First-principles data

When an O atom (bonded to 1 Ga and 3 Zn; 3.41 Å from the defect) at interstitial H (charge -1; as H on metal; nearest metals In at 1.7 Å, Zn at 2.8 Å, Ga at 3.6 Å and Ga at 3.8 Å) in amorphous InGaZnO4 of low density (4.75 g/cm³) is calculated with LAK on r2SCAN geometries (remark: such values missed their lab check; a learned potential made the glass; usually not the lowest form at this charge), the ¹⁷O NMR quadrupolar coupling parameter C_Q is 3.10 MHz.